First-principles data

TaNb4Si3 [I4/mcm, no. 140], (101) surface, film 9.0 angstroms in thickness / DFT-PBEsol / E_vac − EF: 4.03 eV
ZrTiSi [I4/mmm, no. 139], (001) surface, film 7.3 angstroms in thickness / HSE12s / E_vac − EF: 3.22 eV
Ca3MgIn [Cmcm, no. 63], (001) surface, film 8.2 angstroms in thickness / DFT (LDA) / E_vac − EF: 3.30 eV
FeCo2 [C2/m, no. 12], (001) surface, film 11.9 angstroms in thickness / DFT-r2SCAN / E_vac − EF: 4.09 eV